First-principles data

Within DFT-r2SCAN, lateral Sn diffusion within the coincidence-lattice interface of Ir(111) on Ti-terminated TiN(111) (16:13 supercell match, relative rotation 13.9°, with the strain (0.8% and 0.8%) applied to TiN) (remark: this method missed its lab check; an idealized interface; metastable, as the host can rebuild around the defect) is found to have a migration energy of the Sn–vacancy pair on Ir sites along [-101] of 2.60 eV and a migration energy of the Sn–vacancy pair on Ir sites along [1-21] of 2.60 eV.